Calculated properties

ZnV2O6(001)/ScTaO4(010) interface by r2SCAN+rVV10 -> work of separation per unit area 0.943 J/m², shortest film–substrate distance 2.03 Å, interfacial dipole 0.683 eV
PbO(100)/BP(110) heterointerface by r2SCAN+rVV10 with HSE06 band edges -> valence band discontinuity ΔEv (positive if higher in PbO) 0.226 eV, conduction band discontinuity ΔEc (positive if higher in PbO) 1.18 eV
P6/mmm ZrB2(10-11) on Fm-3m MgO(100) by r2SCAN+rVV10 with HSE06 band edges (remark: this method failed a lab check: a barrier's change between two metals on one substrate) -> n-type Schottky barrier 3.06 eV, p-type Schottky barrier 3.63 eV
Cr5B3(101)/tetragonal YSi2(001) interface, coincidence cell 2 by r2SCAN+rVV10 -> work of separation per unit area 3.94 J/m², shortest film–substrate distance 2.06 Å, contact potential difference 0.396 eV
MoO3(100)/YCuS2(101) interface by r2SCAN+rVV10 -> work of separation per unit area 0.412 J/m², shortest film–substrate distance 1.94 Å, interfacial dipole 0.799 eV
bilayer with LaOCl on top of HgI2 by HSE06 with r2SCAN's spin-orbit shift -> computed bandgap of HgI2 2.56 eV, computed bandgap of LaOCl 5.90 eV
GaPt deposited on a-Al2O3 by r2SCAN with HSE06 band edges (remark: a learned potential made the glass; doubtful) -> p-type Schottky barrier 4.04 eV
P4/mmm MnPt(110) on P63/mmc NiAs(10-11) by r2SCAN+rVV10 -> work of separation per unit area 3.19 J/m², shortest film–substrate distance 2.46 Å, contact potential difference -0.0155 eV
Ga2S3(010)/Si(100) heterointerface by r2SCAN+rVV10 with HSE06 band edges -> valence band discontinuity ΔEv (positive if higher in Ga2S3) -0.622 eV, conduction band discontinuity ΔEc (positive if higher in Ga2S3) 1.24 eV
cubic CdSe(110)/CdZnTe2(112) [zincblende (110)] heterointerface by r2SCAN+rVV10 with HSE06 band edges -> valence band discontinuity ΔEv (positive if higher in CdSe) -0.820 eV, conduction band discontinuity ΔEc (positive if higher in CdSe) -0.959 eV
Hf5N4 (space group I4/m, No. 87) by r2SCAN -> volume 12.8 Å³ per atom
SnO on MoSeTe by HSE06 with r2SCAN's spin-orbit shift -> computed bandgap of MoSeTe 1.59 eV, computed bandgap of SnO 3.96 eV
bilayer with Bi2Te2S on top of GaS by r2SCAN+rVV10 with HSE06 band edges (remark: this method failed a lab check: barrier for holes) -> valence band discontinuity ΔEv (positive if higher in GaS) -1.17 eV
ZnO(11-20)/InPO4(011) interface by r2SCAN+rVV10 -> work of separation per unit area 1.17 J/m², shortest film–substrate distance 1.93 Å, interfacial dipole -0.488 eV
MoHfN (space group P4/nmm, No. 129) by r2SCAN -> relative mass increase Δm/m0 for the first Al uptake step 1.4 %
Pna21 MgSiN2(100) on I-42d CuAlS2(101) by r2SCAN+rVV10 with HSE06 band edges -> valence band discontinuity ΔEv (positive if higher in MgSiN2) -1.05 eV, conduction band discontinuity ΔEc (positive if higher in MgSiN2) 1.41 eV
CaO2(001)/GeS(100) heterointerface by r2SCAN+rVV10 with HSE06 band edges -> valence band discontinuity ΔEv (positive if higher in CaO2) -1.20 eV, conduction band discontinuity ΔEc (positive if higher in CaO2) 2.23 eV
SrGa4(101)/Au2O3(100) interface by r2SCAN+rVV10 (remark: this method failed a lab check: work of separation) -> work of separation per unit area 4.54 J/m²
GaN/a-Si0.8Lu0.2O1.9 interface by dielectric-dependent PBE0 (remark: a learned potential made the glass) -> computed Eg,ins 8.37 eV
PdHg(110)/Te2O5(001) interface by r2SCAN+rVV10 -> shortest film–substrate distance 2.28 Å, interfacial dipole -0.654 eV
interface of GaSb0.3125As0.6875 with GaAs, strained to GaAs (001) by HSE06+SOC -> conduction band discontinuity ΔEc (positive if higher in GaAs) -0.0782 eV, valence band discontinuity ΔEv (positive if higher in GaSb0.3125As0.6875) 0.474 eV, computed bandgap of GaSb0.3125As0.6875 0.909 eV, computed bandgap of GaAs 1.30 eV
ZrMgO3(20-25) slab (space group R-3, No. 148) by r2SCAN -> surface energy γ 1.30 J/m²
TiNiSn(110)/GaAs(110) heterointerface by r2SCAN+rVV10 with HSE06 band edges -> valence band discontinuity ΔEv (positive if higher in TiNiSn) 0.512 eV, conduction band discontinuity ΔEc (positive if higher in TiNiSn) -0.198 eV
I41/amd In2S3(001) on I-42m Cu2HgGeS4(001) by r2SCAN+rVV10 with HSE06 band edges -> valence band discontinuity ΔEv (positive if higher in In2S3) -0.959 eV, conduction band discontinuity ΔEc (positive if higher in In2S3) -0.111 eV